Simulation summary

Y-Nb co-doped m-HfO₂ (P21/c), 6.25 cat% Y and 6.25 cat% Nb, σ = 0, single SQS configuration, Hf₂₈Y₂Nb₂O₆₄; r2SCAN+rVV10; mean Bader charge on Y atoms: 2.24 e; mean Bader charge on Hf atoms: 2.72 e; mean Bader charge on Nb atoms: 2.88 e; mean Bader charge on O atoms: -1.35 e
monoclinic ZrO₂, space group P21/c, doped with yttrium (6.25% of cation sites) and containing 1.56% compensating oxygen vacancies, coherent with the (001) plane of the polar phase at 0% biaxial strain, in its own most stable orientation, one SQS supercell (Zr₃₀Y₂O₆₃); r2SCAN+rVV10; mean Bader charge on Y atoms: 2.24 e; mean Bader charge on Zr atoms: 2.68 e; mean Bader charge on O atoms: -1.35 e
monoclinic (P21/c) HfO₂ with Y on 6.25% and Si on 3.12% of cation sites and compensating vacancies on 1.56% of O sites, σ = 0, single SQS configuration, Hf₂₉Y₂SiO₆₃; r2SCAN+rVV10; mean Bader charge on Y atoms: 2.24 e; mean Bader charge on Hf atoms: 2.72 e; mean Bader charge on Si atoms: 3.30 e; mean Bader charge on O atoms: -1.38 e
antipolar orthorhombic (Pbca) ZrO2 with Y on 3.12% of the cation sites and F on 1.56% of the anion sites, stress-free, one quasi-random Zr31YO63F cell; r2SCAN+rVV10; mean Bader charge on Y atoms: 2.26 e; mean Bader charge on Zr atoms: 2.69 e; mean Bader charge on O atoms: -1.35 e; mean Bader charge on F atoms: -0.82 e